DFT results

We ran r2SCAN+U on Cs4CoTiO6 (C2/m) (temperature: 300) and found that its four-phonon contribution to the total scattering rate of heat-carrying phonons at 300 K (BTE, r2SCAN+U) is 17.7 % and its thermal-conductivity-weighted median phonon mean free path Λ50 at 300 K (Boltzmann transport, r2SCAN with Hubbard U) is 8.6 nm.
We ran Boltzmann equation in r2SCAN on ZnSnN2 (P-4m2) (temperature: 300) and found that its r²SCAN-calculated mean κph at 300 K is 61.1 W/mK, its r2SCAN BTE phonon thermal conductivity κph in the direction of poorest heat conduction at 300 K is 51.32 W/mK, its ratio of κL in the most conductive direction to that in the least conductive at 300 K (Boltzmann transport, r²SCAN) is 1.28, its mean relative spectral width of the phonon modes at 300 K from Boltzmann transport theory at the r²SCAN level is 0.37 % and its proportion of κL due to wave-like phonon tunnelling at 300 K (Boltzmann equation, r2SCAN) is 0.15 %.
We ran AMSET without the carriers' screening of phonons (r2SCAN's bands fitted to HSE06's, with spin-orbit coupling) on GeSbTe3 (R-3) (temperature: 600, bands: hse06, carriers: holes, doping: 19) and found that its AMSET hole drift mobility at T = 600 K is 22 cm2/V·s, its hole drift mobility along the second-best axis at T = 600 K from AMSET is 24 cm2/V·s, its relative contribution of polar optical phonons to hole scattering in the pure crystal at 600 K is 85 %, its hole POP scattering rate at 600 K (undoped crystal) is 109.3 per ps, its AMSET-calculated mobility at 600 K for a hole concentration of 10¹⁹ cm⁻³ is 21 cm2/V·s and its p-type conductivity at p = 10¹⁹ cm⁻³ and 600 K (AMSET) is 34 S/cm.
When In3SiS4 (No. 217) is calculated with G0W0 from r2SCAN, the G0W0 band narrowing at the Fermi level (r2SCAN starting point) is -1 %, the occupied quasiparticle bandwidth from one-shot GW on r2SCAN is 6.57 eV and the Z(EF) from r2SCAN-based G0W0 is 0.66.
We ran DFT (r2SCAN) on CaMgMn2O4 (No. 59) and found that its atomic volume is 13.0 Å³/atom.
We ran r2SCAN+rVV10 on CdZnSe2 (No. 115) and found that its highest principal lattice thermal conductivity (LTC) at 300 K from an r2SCAN phonon BTE calculation is 6.96 W/mK.
We ran DFT-PBEsol on the TiMo2C2(10-13) surface (No. 164) and found that its E_surf is 2.82 J/m^2.
We ran DFT (r2SCAN) on HgInSbTe (No. 24) and found that its E_form is -0.23 eV/atom.